Calculated properties

compound & case & theory & result \\
\hline
α-Al₂O₃ & F substitutional on O next to a C substitutional on Al, charge +3, spin 1/2, about C1 symmetry, nucleus: Al with 5 O at 1.80 to 1.92 Å, 1.9 Å from the atom with the most spin & DD-PBE0 on HSE06 geometries & ²⁷Al C_Q -5.74 MHz; integrated spin magnetization in the atom's Voronoi volume -0.004 electrons \\
AlN & Hg substitutional on Al, charge 0, spin 1/2, about C3v symmetry, nucleus: Al with 4 N at 1.89 to 1.90 Å, 2.78 Å from the atom with the most spin & HSE06 hybrid DFT & ²⁷Al C_Q 1.52 MHz; EFG asymmetry (V_xx − V_yy)/V_zz 0.00; integrated spin magnetization in the atom's Voronoi volume -0.002 electrons; p-orbital spin population in the atom's PAW sphere -0.002 electrons \\